Simulation summary

crystal	symmetry	system	theory	remark	result
MgSeO3	Pnma	C on O's site, site 8d at 0.18 0.08 0.36	HSE06 hybrid DFT	-	transition level ε(4+/2+) measured from the VBM 1.61 eV; transition level ε(4+/2+) measured down from the CBM 4.00 eV; transition level ε(2+/+) measured from the VBM 1.93 eV; transition level ε(2+/+) measured down from the CBM 3.68 eV; transition level ε(-/2-) measured from the VBM 2.88 eV; transition level ε(-/2-) measured down from the CBM 2.74 eV
Ba2Sn	Pnma	point defect N_{Sn}	HSE06 hybrid DFT	-	transition level ε(+/0) measured from the VBM 0.21 eV; transition level ε(+/0) measured down from the CBM 0.15 eV
wurtzite aluminum nitride	P6_3mc	point defect Be_{Al}	HSE06 hybrid DFT	-	transition level ε(0/-) measured from the VBM 1.01 eV; transition level ε(0/-) measured down from the CBM 4.58 eV
Ba3Hf2O7	I4/mmm	point defect O_{i}	HSE06 hybrid DFT	-	transition level ε(0/2-) measured from the VBM 2.60 eV; transition level ε(0/2-) measured down from the CBM 2.59 eV
ordered Sc0.125Ga0.875N	Cm	point defect Zr_{Sc}	HSE06 hybrid DFT	-	transition level ε(+/0) measured from the VBM 3.36 eV; transition level ε(+/0) measured down from the CBM 0.03 eV
BiSbTe3	P2/m	point defect N_{Te}, Wyck. 2n, x/a = 0.28, y/b = 0.5, z/c = 0.36	HSE06 hybrid DFT	-	transition level ε(0/-) measured from the VBM 0.00 eV; transition level ε(0/-) measured down from the CBM 0.65 eV
La2NBr2F	Ibam	point defect Zr_{La}	HSE06 hybrid DFT	further charges may be stable	transition level ε(+/0) measured from the VBM 3.22 eV; transition level ε(+/0) measured down from the CBM 0.55 eV
gallium(II) sulfide (GaS)	P-6m2	point defect As_{S}, 2i site at (2/3, 1/3, 0.15)	DD-RSH-CAM	further charges may be stable	transition level ε(0/-) measured from the VBM 0.82 eV; transition level ε(0/-) measured down from the CBM 1.95 eV